| Crystal | System | Theory | Remark | Result |
|---|---|---|---|---|
| perovskite SrHfO3 with 1 substitutional Ca_Hf and 1 V_O in 8 formula units | lowest-energy config. found, stress = 0, SG P1, pseudocubic a ≤ b ≤ c | LDA | not checked against measurements | cell parameter a 4.042 Å; unit-cell dimension b 4.060 Å; c-axis lattice constant 4.061 Å; V_cell/Z 66.64 Å³; mean interoctahedral B–X–B bond angle 154.6 °; largest cell-angle deviation Δθ_max from 90° 0.6 ° |
| rock salt GaN with Zn on 12.5% of the cation sites and Hf on 12.5% of the cation sites | stress-free, one quasi-random Ga36Zn6Hf6N48 cell | LDA | not checked against measurements | unit-cell parameter a 4.249 Å |
| rutile TiO2 with 1 Bi for Ti and 1 Ta for Ti in 8 formula units | lowest arrangement found, stress-free, space group Cm, the ideal rutile cell's axes a ≤ b | LDA | not checked against measurements | cell parameter a 4.686 Å; unit-cell dimension b 4.686 Å; c-axis lattice constant 3.024 Å; V_cell/Z 33.17 Å³; largest cell-angle deviation Δθ_max from 90° 2.4 ° |
| wurtzite AlN with Ca on 16.7% of the cation sites and Ti on 16.7% of the cation sites | (0001) film at 0% biaxial strain, one quasi-random Al32Ca8Ti8N48 cell | r2SCAN | not checked against measurements | unit-cell parameter a 3.254 Å; c-axis lattice parameter 5.110 Å |